{"compound": "Cl substituting for Si at the (211) twin boundary in C11b WSi2", "system": "one solute atom per 0.85 nm²", "method": "DFT-PBEsol", "remark": "not checked against measurements", "segregation energy from a substitutional site in bulk WSi2 (negative if bound) (most stable site) [eV]": -1.65}
{"compound": "C substituting for Si at the coincidence interface of tetragonal WSi2(110) with Si-terminated 3C-SiC(111)", "system": "one solute atom per 0.71 nm², matched at 4:9 surface cells, rotated by 0.2°, SiC strained by -1.7% and -2.5%", "method": "DFT-r2SCAN", "remark": "not checked against measurements; an idealized interface, with no sites tried inside the SiC; a lower, rearranged form isn't counted", "segregation energy from a substitutional site in bulk WSi2 (negative if bound) (most stable site) [eV]": -1.70}